Calculated properties

Task: estimate the r2SCAN result for an O vacancy near the interface of Hf0.5Zr0.5O2/SiO2 on the Si(001) substrate (0.1 Å into the amorphous Hf0.5Zr0.5O2 from interface 2, the first interface of SiO2 with Hf0.5Zr0.5O2, at a site bonded to 1 Si + 2 Zr, Fermi level at the VBM of Si, against O2 molecules) (remark: one site in one model; not converged with the cell's size; not checked against measurements).
Answer: formation energy, charge state 0 5.64 eV and formation energy, charge state -1 6.58 eV

Q: What does RPBE//r2SCAN+rVV10 give for the ligand transfer O* + WOF4 → O-WOF3* + F*, which hands F to a top Si atom (originally bonded to 4 O) on amorphous SiO2 with 1.4 free OH groups per square nanometre (1.45 nm² cell) (remark: not checked against measurements; a higher saddle may lie on the way; one patch of a glass that a learned potential made; the site is in a strained three-membered ring; the surface is metastable, as it has a lower form)?
A: The E(TS) − E(adsorbed state) is 0.49 eV, the ETS relative to the separated reactants is 0.81 eV, the activation energy of the reverse reaction is 1.87 eV and the overall barrier (largest rise from any state to a later one) is 0.81 eV.

Task: estimate the harmonic transition-state theory on rev-vdW-DF2 result for CH3CH2OH* dissociation to CH3CH2O* and H* on Rh(111) with 1.9 preadsorbed methylcyclopentadienyl groups per nm² (1.57 nm² cell) (remark: this method missed its lab check on clean surfaces' barriers).
Answer: log10 of the forward rate constant in s⁻¹ at 200 °C 8.0, log10 of the forward rate constant in s⁻¹ at 300 °C 8.8, log10 of the forward rate constant in s⁻¹ at 400 °C 9.3 and log10 of the reverse reaction rate per site in s⁻¹ at unit coverages and 300 °C 7.1

Task: estimate the HISS + one-dimensional multiphonon theory with HSE06 coupling result for magnesium at the titanium position in anatase titanium dioxide (net spin 1 μB at charge +1 and 0 μB at charge 0) (remark: the same atoms are lower as another defect; the host also self-traps holes; such values missed their lab check badly, and real capture can be far faster).
Answer: direct nonradiative multiphonon hole capture cross section at T = 300 K, initial charge state 0 1.3e-14 cm²